First-principles data

At the r2SCAN+rVV10 level, K2 O4 Os1 (No. 55) shows a computed band gap of 0.61 eV.